DFT results

Calculations on a Zn atom (bonded to 4 O at 1.97 to 1.99 Å) in amorphous InGaZnO4 (cooled at 3 K/ps) (defect-free, quenched sample 2) with r²SCAN with semicore states (remark: such values missed their lab check; a learned potential made the glass) yield a quadrupole coupling C_Q of ⁶⁷Zn of -6.8 MHz.